First-principles data

harmonic transition-state theory on optB88-vdW//rev-vdW-DF2 run on bond-breaking step BH3* → BH2* + H* on chlorine-precovered rhodium (111), 4.0 Cl nm⁻², in-plane cell area 1.01 nm² (remark: the same calculation in rev-vdW-DF2 missed its lab check on clean surfaces' barriers) finished: log10 k_f(200 °C) in s⁻¹ = 12.5, log10 k_f(300 °C) in s⁻¹ = 12.7, log10 k_f(400 °C) in s⁻¹ = 12.9, base-10 logarithm of the per-site reverse rate constant in s⁻¹ at 300 °C and unit coverages = 12.3
DFT (r2SCAN) run on amorphous InGaZnO4, O atom (bonded to 2 In and 2 Zn; 3.13 Å from the defect) at an O vacancy holding one H (charge +1; as H on metal; the missing O was bonded to 2 In and 2 Zn; nearest metals Zn at 1.9 Å, In at 2.0 Å, In at 2.4 Å, Zn at 2.5 Å and Zn at 3.8 Å) (remark: not checked against measurements; a learned potential made the glass; without the cell's charged background, about 0.2 eV higher per unit of positive charge; with the core hole its sign may differ) finished: initial-state O 1s core-level binding energy shift relative to the O average in the defect-free film = -0.19 eV, O 1s binding energy shift in the initial-state approximation, relative to the same atom without the defect = 0.19 eV
DFT-LDA run on Ba-doped SrTiO3 perovskite (5 Ba replacing Sr per 8 f.u.), a single stress-free quasirandom cell with Cm symmetry, pseudocubic lattice constants a ≤ b ≤ c (remark: not checked against measurements; the cell is polar, so this may be a frozen ferroelectric's response; omits the quantum motion that keeps real SrTiO3 non-polar; includes local shifts around the defects) finished: formal-charge ionic polarization = 13.9 μC/cm²
r²SCAN on r²SCAN+rVV10 geometries run on CoSi2(111) without adsorbates, its outer trilayer consisting of one Co plane between two Si planes, surface Co atom (bonded to H and 7 Si; 0.6 Å below the adsorbate-free surface's top heavy atom) beside reacted AlH3(NMe3) (split into C3H11AlN (on Co and Si) and H (on Co)), adsorbed at an areal density of 0.91/nm² (remark: other products may be lower) finished: ground-state q_Bader(Co) = -0.94 e, q_Bader(Co) with the core hole (hole charge included) = -0.68 e
RPBE//rev-vdW-DF2 run on the reaction BC* → B* + C* on Si-terminated IrSi(011) (axes b < a < c) (remark: the surface itself rearranges) finished: intrinsic activation energy of the surface step, from the adsorbed reactant = 1.49 eV
transition-state theory on optB88-vdW//r²SCAN+rVV10 run on clean Mo(110), reaction InMe3 → InMe2* + Me* (InMe3 = trimethylindium) at a full inhibitor layer of butanethiol (bound by BuSH → C4H9S* + ½ H2; 5.9 per nm²), 10 Pa gas pressure, 1.54 nm² cell (remark: not checked against measurements; a higher saddle may lie on the way; from a constrained structure, not a true saddle; the inhibitors move aside, over an unknown barrier; with estimated vibrations) finished: Arrhenius activation energy at 250 °C, relative to the adsorbed state = 2.40 eV, log10[k(250 °C)/s⁻¹] for the adsorbed precursor state reacting = -12.4, common logarithm of the rate coefficient for the reverse process (per second) at 250 °C = 9.2, log10 of the site-normalized forward reaction rate in s⁻¹ at 250 °C, treating the reaction as irreversible = -20.3
transition-state theory on RPBE//r²SCAN+rVV10 run on clean strained-Si (001) surface (2×1, −3.0% in-plane strain), reaction Si2H6(g) → SiH3* + SiH3* (dissociative adsorption; the two halves go to facing atoms of two dimer rows) at whichever two nearby dimer atoms give the lowest path (bare Si and bare Si), A = 2.22 nm² per surface cell (remark: r2SCAN+rVV10 missed its lab check on barriers; a state with two lone dangling bonds may have a lower, spin-polarized form) finished: log10 r (r in s⁻¹ per free site), from the gas phase at 1 Torr and 400 °C = -4.8, log10 r (r in s⁻¹ per free site), from the gas phase at 1 Torr and 600 °C = -3.2, log10 r (r in s⁻¹ per free site), from the gas phase at 1 Torr and 800 °C = -2.2, log10 r (r in s⁻¹ per free site), from the gas phase at 1 Torr and 1000 °C = -1.5
PBE0-D3(BJ)/SMD//B3LYP-D4 run on Si-O scission by HF2⁻(aq) in Si(OH)3-OAl(OH)2(H2O) (Al silicate cluster), with 3 extra explicit water molecules and 1 M etchant, via an associative route (remark: this method missed its lab check; includes the metal's uptake of water; the metal may hold too few waters; forms with a further bridge, which can be much lower, were left out) finished: relative Gibbs energy of the pre-reactive complex (25 °C, separated reactants as zero) = -25.5 kJ mol⁻¹, G_rel of the Si–F bond-forming, H-transfer transition state TS1 (25 °C, zero at separated reactants) = 31.7 kJ mol⁻¹, Gibbs free energy of the first intermediate (adduct) relative to the separated reactants at 25 °C = 20.5 kJ mol⁻¹, Gibbs free energy change from the isolated reactants to the second transition state (involving 3 H transfers) at 25 °C = 27.7 kJ mol⁻¹, ΔG of the second intermediate vs. separated reactants (adduct, 25 °C) = 1.7 kJ mol⁻¹, Gibbs energy ΔG of the Si–O bond-breaking transition state TS3 at 25 °C referenced to infinitely separated reactants = 15.1 kJ mol⁻¹
DFT (PBEsol) run on interstitial N at the metastable form of the coincidence interface of NiAl(110) with N-terminated wurtzite AlN(000-1), one solute atom per 0.93 nm², matched at 8:11 surface cells, rotated by 12.4°, AlN strained by 3.7% and -2.7% (remark: not checked against measurements; an idealized interface, with no sites tried inside the AlN; the clean interface may be only metastable) finished: segregation energy for the energetically preferred site, interstitial solute in bulk NiAl as reference (negative = stable segregation) = -1.51 eV
r²SCAN+rVV10 run on In-doped polar orthorhombic HfO2 (Pca2₁) with In on 6.25% of cation sites and charge-compensating vacancies on 1.56% of O sites, (001)-oriented film at +2% biaxial strain, single Hf30In2O63 special quasirandom structure finished: effective coordination number of In = 6.1, average bond length l_av of In = 2.200 angstrom, effective coordination number of Hf = 6.6, average bond length l_av of Hf = 2.141 angstrom, effective coordination number of O = 3.4, average bond length l_av of O = 2.144 angstrom
transition-state theory on r²SCAN+rVV10 run on bare Pt(111), reaction [C6H6N]H* + Hf(NMe2)4 → [C6H6N]Hf(NMe2)3* + HNMe2 (Hf(NMe2)4 = tetrakis(dimethylamido)hafnium) at a full inhibitor layer of aniline (bound by aniline → aniline*; 1.8 per nm²), 1.67 nm² cell, gas at 10 Pa (remark: not checked against measurements; with estimated vibrations) finished: log10 k in s⁻¹ for the product desorption step at 250 °C = 7.3, log10 of the reaction probability per surface collision at 250 °C = -4.1
transition-state theory with Eckart tunneling on PBE0-D3(BJ)//ωB97X-D3(BJ) run on gas-phase abstraction Al(CH3CH(CH3)O)(CH3)2 + CH3 → Al(CH3C(CH3)O)(CH3)2 + CH4 finished: log10(k_∞/cm³ molecule⁻¹ s⁻¹) at 100 °C = -15.2, log10(k_∞/cm³ molecule⁻¹ s⁻¹) at 200 °C = -14.8, log10(k_∞/cm³ molecule⁻¹ s⁻¹) at 300 °C = -14.5, log10(k_∞/cm³ molecule⁻¹ s⁻¹) at 400 °C = -14.2
RPBE//r²SCAN+rVV10 run on OH-terminated α-cristobalite SiO2(101) (4.9 single silanols/nm²), etch step (*O)3Si(OH) + HF(g) + HF(g) → (*O)2SiF(OH) + *OH + HF(g) (HF breaking the Si-O back bond, with a second HF as the proton's relay), surface area of 1.63 nm² per cell (remark: not checked against measurements; a better way to the gas may need less) finished: desorption energy of the volatile product = 0.30 eV
r²SCAN+rVV10 run on hydroxylated α-Al2O3(0001) surface with 15.3 bridging OH groups per nm², Sn atom (bonded to 4 Br, and to O of the surface) of intact adsorbed SnBr4, adsorbed at an areal density of 0.73/nm² (remark: a bond of the surface opens) finished: smallest bond length d(Sn–Br) = 2.55 angstrom, largest bonded Sn–Br distance = 2.60 angstrom, length of the Sn-O bond to the substrate = 2.08 angstrom, perpendicular height above the outermost heavy atom of the adsorbate-free substrate = 2.5 angstrom
PBE0-D3(BJ)//ωB97X-D3(BJ) run on gaseous CoS2, name: cobalt disulfide (remark: not checked against measurements; a ground state's spin is unsure) finished: vertical ionization potential = 9.11 eV, adiabatic ionization potential with rearrangement of the cation = 6.99 eV, vertical electron affinity = 3.36 eV, adiabatic electron affinity E_ea = 3.44 eV, VDE (anion) = 3.49 eV
DFT (PBEsol) run on a 5-atom Fe cluster on bare TiN(111), ending in Ti, unreacted with the surface (remark: the same calculation in r2SCAN+rVV10 missed its lab check; the slab's magnetism may be an artefact; its magnetic state differs between methods) finished: energy of the heaped or upright form less the flat-lying form = 1.31 eV
transition-state theory with Eckart tunneling on PBE0-D3(BJ)//ωB97X-D3(BJ) run on vapor-phase ligand metathesis of MoO2Br2 with SiH2Cl2 giving MoH(O)2Br and SiHBrCl2 (remark: not checked against measurements) finished: log10(k_∞/cm³ molecule⁻¹ s⁻¹) at 100 °C = -28.6, log10(k_∞/cm³ molecule⁻¹ s⁻¹) at 200 °C = -25.8, log10(k_∞/cm³ molecule⁻¹ s⁻¹) at 300 °C = -23.9, log10(k_∞/cm³ molecule⁻¹ s⁻¹) at 400 °C = -22.6
scalar-relativistic r²SCAN run on free pair of neutral nickel and cesium atoms, spin-polarized (unrestricted), lowest state found finished: N_α − N_β at R = 1.3 Å = 1, N_α − N_β at R = 1.4 Å = 1, N_α − N_β at R = 1.5 Å = 1, N_α − N_β at R = 1.6 Å = 1, N_α − N_β at R = 1.8 Å = 1, N_α − N_β at R = 2 Å = 1
transition-state theory with Eckart tunneling on CCSD(T)//ωB97X-D3(BJ) run on vapor-phase abstraction reaction of VOCl3 with hydrogen atoms producing VOCl2 and HCl (remark: not checked against measurements; a lower saddle may exist; its basis overbinds saddles with such heavy atoms, so the barrier is probably too low) finished: log10(k_∞/cm³ molecule⁻¹ s⁻¹) at 100 °C = -13.0, log10(k_∞/cm³ molecule⁻¹ s⁻¹) at 200 °C = -12.4, log10(k_∞/cm³ molecule⁻¹ s⁻¹) at 300 °C = -11.9, log10(k_∞/cm³ molecule⁻¹ s⁻¹) at 400 °C = -11.5
LAK + Boltzmann transport with a constant relaxation time run on Nb7Ru6B8 [P6/m], DFT-r2SCAN optimised crystal structure (remark: the same calculation in r2SCAN missed its lab check on Hall coefficients for a constant mean free path; a component's sign depends on the scattering that is assumed; so anisotropic that a polycrystal's value can lie far from the mean) finished: ordinary R_H (B ∥ a, B → 0, 295 K) = -1.78 ×10⁻¹⁰ m³/C, low-field ordinary R_H (295 K, H ∥ c) = -39.2 ×10⁻¹⁰ m³/C, directional mean of the ordinary Hall coefficient for ω_cτ ≪ 1 at 295 K (R_H < 0 for electrons) = -14.3 ×10⁻¹⁰ m³/C
DFT (r2SCAN) run on rhodium silicide [P2_13] (remark: not checked against measurements) finished: bulk ballistic G/A along [10-1] (T = 300 K) = 0.0981 ×10¹⁵ S/m²
B2GP-PLYP-D3(BJ)//ωB97X-D3(BJ) run on gas-phase ion-pair production with cation rearrangement (e⁻ + CoH2Cl → CoH2⁺ + Cl⁻ + e⁻) (remark: not checked against measurements; a ground state's spin is unsure; a species has a lower, rearranged form) finished: thermochemical threshold at 0 K = 6.05 eV
HSE06 on r²SCAN geometries run on amorphous 1:1:4 indium-gallium-zinc oxide, O atom (bonded to 2 In, 1 Ga and 1 Zn; 3.93 Å from the defect) at an O vacancy holding two H (charge 0; as two H on metals; the missing O was bonded to 1 In and 3 Zn; nearest metals Zn at 1.9 Å, Zn at 2.1 Å, Zn at 2.3 Å, In at 2.6 Å and Zn at 3.1 Å) (remark: such values missed their lab check; a learned potential made the glass) finished: ¹⁷O quadrupole coupling constant (C_Q) = 3.93 MHz
r²SCAN with a full core hole run on In2O3 in the amorphous phase, O atom (neighbours In at 2.08 Å (which has 5 O), In at 2.12 Å (6 O), In at 2.14 Å (6 O)), quenched structure 2, no defects, broadening of 1 eV, energy axis shifted so the ZnO peak matches experiment (remark: such values missed their lab check; a learned potential made the glass) finished: onset energy of the oxygen K-edge NEXAFS spectrum at the 0.25 Mb level = 531.13 eV, E_centroid (O K-edge XAS, 528–548 eV) = 538.03 eV, oxygen K-edge absorption peak energy (1st of 2 peaks) = 532.5 eV, absorption peak position E_peak at the O K edge (peak 2 of 2) = 537.8 eV